Computed values

Task: estimate the r²SCAN result for NdTa<sub>3</sub>O<sub>9</sub> (P2<sub>1</sub>/m).
Answer: elastic tensor component C<sub>11</sub> 261 GPa, elastic tensor component C<sub>12</sub> 57.9 GPa, elastic tensor component C<sub>13</sub> 123 GPa, elastic tensor component C<sub>22</sub> 382 GPa, elastic tensor component C<sub>23</sub> 36.6 GPa and elastic tensor component C<sub>33</sub> 246 GPa

Task: estimate the r²SCAN result for Sc4C2O (R-3m) (remark: elastically unstable).
Answer: elastic tensor component C<sub>11</sub> 267 GPa, elastic tensor component C<sub>12</sub> 71.8 GPa, elastic tensor component C<sub>13</sub> 29.9 GPa, elastic tensor component C<sub>33</sub> 202 GPa, elastic tensor component C<sub>44</sub> -13.1 GPa and elastic tensor component C<sub>14</sub> 2.1 GPa

Task: estimate the r²SCAN result for Sr<sub>2</sub>PdAl<sub>2</sub> (C2/c).
Answer: elastic tensor component C<sub>44</sub> 17.5 GPa, elastic tensor component C<sub>55</sub> 16.5 GPa, elastic tensor component C<sub>66</sub> 19.4 GPa, elastic tensor component C<sub>15</sub> 5.8 GPa, elastic tensor component C<sub>25</sub> -1.7 GPa and elastic tensor component C<sub>35</sub> -15.8 GPa

Q: What does r²SCAN give for c-hafnium(IV) nitride?
A: The elastic tensor component C<sub>11</sub> is 403 GPa, the elastic tensor component C<sub>12</sub> is 124 GPa and the elastic tensor component C<sub>44</sub> is 105 GPa.

Task: estimate the r²SCAN result for Sc5Ru4Ga (P4/mmm).
Answer: elastic tensor component C<sub>11</sub> 243 GPa, elastic tensor component C<sub>12</sub> 80.0 GPa, elastic tensor component C<sub>13</sub> 87.7 GPa, elastic tensor component C<sub>33</sub> 198 GPa, elastic tensor component C<sub>44</sub> 49.9 GPa and elastic tensor component C<sub>66</sub> 53.7 GPa

Q: What does r²SCAN give for C14 FeBe<sub>2</sub> (P6<sub>3</sub>/mmc)?
A: The elastic tensor component C<sub>11</sub> is 365 GPa, the elastic tensor component C<sub>12</sub> is 48.2 GPa, the elastic tensor component C<sub>13</sub> is 43.5 GPa, the elastic tensor component C<sub>33</sub> is 384 GPa and the elastic tensor component C<sub>44</sub> is 150 GPa.

Task: estimate the r²SCAN result for orthorhombic dicalcium silicide.
Answer: elastic tensor component C<sub>11</sub> 55.5 GPa, elastic tensor component C<sub>12</sub> 23.1 GPa, elastic tensor component C<sub>13</sub> 20.1 GPa, elastic tensor component C<sub>22</sub> 76.8 GPa, elastic tensor component C<sub>23</sub> 32.6 GPa and elastic tensor component C<sub>33</sub> 75.1 GPa

Q: What does r²SCAN give for Ni<sub>4</sub>PtIn (F-43m)?
A: The elastic tensor component C<sub>11</sub> is 273 GPa, the elastic tensor component C<sub>12</sub> is 159 GPa and the elastic tensor component C<sub>44</sub> is 75.0 GPa.